First-principles data

Compound & Space group & Method & Result & experiment \\
\hline
MnZr(BO$_{3}$)$_{2}$ & R-3 & r²SCAN+U & largest atomic moment 4.33 μB; magnetisation 0.00 T; lead of parallel spins over the best other order -1 meV per magnetic atom & - \\
L12 Fe3Ga & Pm-3m & r2SCAN & largest atomic moment 2.60 μB; magnetisation 1.76 T; size of the spin polarisation at Fermi level 48 %; lead of parallel spins over the best other order 155 meV per magnetic atom & Fe3Ga (Fm-3m): ordered moment 1.5 μB (for Fe, 298 K, site A) \\
Ce-Zn compound Ce$_{2}$Zn & I4/mmm & r2SCAN & largest atomic moment 1.14 μB; magnetisation 0.40 T; size of the spin polarisation at Fermi level 52 %; lead of parallel spins over the best other order 7 meV per magnetic atom & - \\
calcite-type FeBO3 & R-3c & r²SCAN+U+rVV10 & largest atomic moment 4.05 μB; magnetisation 0.00 T; lead of parallel spins over the best other order -114 meV per magnetic atom & ordered moment 4.7 μB (for Fe, 77 K), saturation magnetisation 0.0115 T (300 K, weak net magnetisation of antiferromagnet) \\